With PET-OMat-S (machine-learned potential), we obtain for Ga2Al2Sb3P in #156 (-3% biaxial strain in the (0001) plane) an energy relative to the unstrained cell of 19.44 meV/atom and a mean in-plane stress, positive in tension of -3.894 GPa.
Calculations on PbSnSeTe in P4/mmm (+3% uniaxial strain along [100], other dimensions held) with AM05 yield a computed band gap of 0.00 eV.
Calculations on ScZnInO4 in #160 with PBEsol yield a lowest optical phonon at the zone centre (negative if imaginary) of 79.12 cm⁻¹, a mean electronic relative permittivity of 4.652 and a long-wavelength refractive index (mean over directions) of 2.157.
With PBEsol, we obtain for scandium aluminate perovskite in #62 (-1.5% biaxial strain in the (010) plane) an energy relative to the unstrained cell of 5.918 meV/atom and a mean in-plane stress, positive in tension of -6.614 GPa.